First-principles data

Ag3SnF7 [R3m]
functional: GGA-PBEsol
strong-absorption onset (α = 10 μm⁻¹): 3.347 eV
reflectance (589 nm): 10.83 %
index of refraction at 589 nm: 1.939
imaginary part of the refractive index at 589 nm: 0.246
index of refraction at 193 nm: 1.773
imaginary part of the refractive index at 193 nm: 0.447

Na$_{2}$Li$_{2}$TiS$_{2}$O$_{2}$ [C2/m], pressurized to 12 GPa
functional: r²SCAN
strong-absorption onset (α = 10 μm⁻¹): 1.867 eV
reflectance (589 nm): 25.14 %
index of refraction at 589 nm: 2.736
imaginary part of the refractive index at 589 nm: 0.813
index of refraction at 193 nm: 2.364
imaginary part of the refractive index at 193 nm: 0.975